r2SCAN gives orthorhombic intermetallic FeCo<sub>2</sub>Al<sub>8</sub> (001) (Immm) (5.3 Å thin film) (remark: not the ground state; doubtful) a net magnetization of 0.0 μB per atom.

r²SCAN+D3(BJ) gives a 2D sheet of trigonal tantalum iron telluride (TaFeTe<sub>2</sub>) (P3m1) (1-layer slab) a net magnetization of 0.2 μB per atom.

OFR2 gives tetragonal Ru<sub>4</sub>Pt<sub>2</sub>CoNiAl<sub>8</sub> (I4/mmm) a net magnetization of 0.0 μB per atom.

r2SCAN predicts that a thin film exposing the (100) face of intermetallic HfTi<sub>2</sub>Al<sub>2</sub> (film thickness ~7 Å, plane indexed on the ordered lattice, Mg replacing the outermost Al atoms) (remark: doubtful) has a net magnetization of 0.3 μB per atom.